Task: estimate the r2SCAN+rVV10 result for monoclinic (P21/c) Hf0.5Zr0.5O2 with Al on 12.5% of the cation sites and compensating vacancies on 3.12% of the O sites (clamped to the polar phase's (111) plane at +2% biaxial strain, in its own lowest orientation, one quasi-random Hf14Zr14Al4O62 cell).
Answer: mean Bader charge of Hf 2.71 e